Computed values

[r²SCAN] IrGa2Al (space group P63/mmc): density = 9.50 g/cm3, E_hull (compound itself excluded from the hull) = 121 meV atom⁻¹, crystal binding energy relative to isolated atoms = 4.51 eV atom⁻¹, density of states at the Fermi energy = 0.25 per eV per atom
[r2SCAN+rVV10] BeGaPSe (space group R3m): B_0 = 83 GPa
[HSE] MgNaP (space group P4/nmm, #129): mean atomic volume = 21.3 Å³/atom
[HSE] GeSi (space group R-3m): calculated band gap E_g = 0.94 eV; vs lab value: Si0.5Ge0.5 (alloy, amorphous): optical gap 1.45 eV (film, hydrogenated a-Si,Ge:H, about 50 at.% Ge, glow discharge, Tauc plot)
[r2SCAN+rVV10] LiYS2 (space group C2/m): B_0 = 58 GPa
[r2SCAN+rVV10] AlInPd3Pt (space group Pmn2_1, #31), (120)-oriented surface: surface energy per unit area = 1.66 J/m²
[HSE] Ba2LaO6Ta (space group P2_1/c, #14): calculated minimum direct band gap = 5.21 eV, density = 7.13 g/cm3, E_hull (compound itself excluded from the hull) = -14 meV atom⁻¹
[r²SCAN] GeN2ScV2 (space group P6_3/mmc, #194): maximum atomic magnetic moment μ_max = 1.29 Bohr magnetons, saturation magnetic polarisation J_s = 0.00 T, Fermi-level spin polarization magnitude = 0.00 %, energy gain of the FM state over the most stable alternative spin configuration = -64 meV per magnetic atom
[r2SCAN+rVV10] Ge7Hf6Se7 (space group P4/nmm, #129): shear elastic modulus = 71 GPa, E-modulus = 173 GPa
[r²SCAN] Zr6CuAu2 (space group I4/mmm), (109) surface: surface energy per unit area = 1.62 J/m²
[r²SCAN] Mn2Rh2Sb (space group P-3m1, #164): total magnetic moment per atom = 0.00 μB/atom
[r2SCANh] BaCaLaAlSe5 (space group Fmmm): calculated band gap E_g = 2.12 eV
[r²SCAN] Ir4Zn (space group I4/m, #87), (121)-oriented surface: surface energy per unit area = 2.17 J/m²
[r²SCAN] As2HgS2Sr4 (space group I4/mmm, #139): total magnetic moment per atom = 0.00 μB/atom
[r²SCAN] GeMnRh (space group Ima2, #46), (101)-oriented surface: surface energy per unit area = 1.45 J/m²
[r²SCAN] TmCu4Cd (space group F-43m): density = 9.97 g/cm3, E_hull (compound itself excluded from the hull) = -72 meV atom⁻¹, density of states at the Fermi energy = 0.44 per eV per atom
[HSE] Ba3La4O9 (space group R3, #146): calculated minimum direct band gap = 4.40 eV, density = 5.87 g/cm3, E_hull (compound itself excluded from the hull) = 47 meV atom⁻¹
[r²SCAN] LiSc2(SH)S3 (space group Pm), (10-1) surface: surface energy per unit area = 0.50 J/m²
[band alignment in G0W0 (on r2SCAN's bands)] ordered K0.5Na1.5BaO2 (space group P2_1/m, #11), (001)-oriented surface: G₀W₀ ionization energy (IE) of the lowest-energy facet = 3.25 eV, electron affinity χ at the G_0W_0 level = -1.45 eV
[r²SCAN] Ti12Mo4N15 (space group I4/mmm), (001) surface, slab: large: meta-GGA (r2SCAN) adsorption energy for *H = -0.57 eV, meta-GGA (r2SCAN) adsorption energy for *N = -1.45 eV, E_ads(H) − E_ads(N) (r2SCAN) = 0.88 eV
[HSE] BH6KMg (space group Cmcm, #63): calculated minimum direct band gap = 4.70 eV
[r²SCAN] B6Hf3Pb2Ta (space group P3m1, #156): mean atomic volume = 14.0 Å³/atom
[r²SCAN] BiAuO2 (space group C2/c): calculated band gap E_g = 0.00 eV
[GGA-PBEsol] N2NaO2Zr3 (space group R-3m, #166): total magnetic moment per atom = 0.00 μB/atom
[r²SCAN] ordered ZnIn2Se3.75S0.25 (space group P1, #1): B_0 = 35 GPa
[HSE] Bi3Mn2S7SbSe (space group Cm, #8): calculated minimum direct band gap = 2.13 eV
[r²SCAN] CoNi2 (space group Immm, #71): minimum anti-site pair energy = 0.15 eV
[r2SCAN+U+rVV10] Cl3Cr3Ge2O7 (space group R3m, #160): total magnetic moment per atom = 0.00 μB/atom
[r2SCANh] CuO3Pd (space group Cmmm, #65): total magnetic moment per atom = 0.00 μB/atom
[r2SCAN+rVV10] ordered Sn0.75Ge0.25Se (space group Pmc2_1, #26): total magnetic moment per atom = 0.00 μB/atom
[RPA, on RPBE's structures] BaPd2P2 (space group P4/mmm), (001) surface: ΔE_H* (RPA) = 0.51 eV
[HSE] BaS4Se3 (space group P3, #143): calculated minimum direct band gap = 2.22 eV